First-principles data

The reaction F* + RuO4 → RuO4F* (bound by one of its O in the place of that F) on a-Al2O3 with 7.2 F/nm² (1.11 nm² cell) was studied in r2SCAN+rVV10 (remark: one patch of a glass that a learned potential made; the slab has a lower form), where its Bader charge on the reacting Al atom in the transition state equals 2.60 e, its Bader charge on the reacting F atom in the transition state equals -0.88 e, its Bader charge on the reacting Ru atom in the transition state equals 2.46 e and its Bader charge on the reacting O atom in the transition state equals -0.93 e.
Within r2SCAN+rVV10, the reaction NH3(g) + H* → NH2* + H2(g) (exchange with a surface group; the molecule's H atom bonds to the surface group's H atom, and the rest of the molecule stays on the surface) at a surface Al atom on otherwise clean (11-20)-oriented AlN surface (1.07 nm² cell) is found to have a Bader charge on the reacting Al atom in the transition state of 2.45 e and a Bader charge on the reacting N atom in the transition state of -1.39 e.